| formula | system | theory | remark | result |
|---|---|---|---|---|
| Cl-transfer step from adsorbed MoCl₃ to the Mo(321) surface, MoCl₃* → MoCl₂* + Cl* | - | harmonic transition-state theory on rev-vdW-DF2 | this method missed its lab check on barriers; no saddle, as the path falls straight to the products; a reactant or product has no intact minimum; further bonds break past the saddle | log10 k_b (s⁻¹ per site, unit coverages) at 300 °C 4.3 |
| SiHCH₃* dissociation to CH₃* + SiH* on Si-terminated MoSi₂(112) (tetragonal phase) | - | harmonic transition-state theory on RPBE//rev-vdW-DF2 | the surface itself rearranges | log10 k_b (s⁻¹ per site, unit coverages) at 300 °C 0.5 |
| surface reaction CH₃CH₂OH(ads) → CH₂CH₂OH(ads) + H(ads) on Ru(0001) precovered with 1.9 ethylcyclopentadienyl groups per nm² | supercell area of 1.59 nm² | harmonic transition-state theory on RPBE//rev-vdW-DF2 | - | log10 k_b (s⁻¹ per site, unit coverages) at 300 °C -0.2 |
| surface reaction NH₃(ads) + O(ads) → NH₂(ads) + OH(ads) on Rh(211) | - | harmonic transition-state theory on RPBE//rev-vdW-DF2 | - | log10 k_b (s⁻¹ per site, unit coverages) at 300 °C 2.6 |
| formation of TiI₃* and an adsorbed iodine atom from TiI₄* on silicon-terminated C49-type TiSi₂(021) (Miller indices for a < c < b) | - | harmonic transition-state theory on rev-vdW-DF2 | this method missed its lab check on barriers; the saddle has no imaginary mode on a rigid slab; the surface itself rearranges; it probably has a faster way to split | log10 k_b (s⁻¹ per site, unit coverages) at 300 °C 6.3; log10 of the reactive sticking probability at 300 °C 0.0 |
| decomposition of surface-bound SiO to O* and Si* on Si-terminated TaSi₂ (101̄2) | - | harmonic transition-state theory on r2SCAN+rVV10//rev-vdW-DF2 | the same calculation in rev-vdW-DF2 missed its lab check on barriers; the surface itself rearranges | log10 k_b (s⁻¹ per site, unit coverages) at 300 °C 4.2 |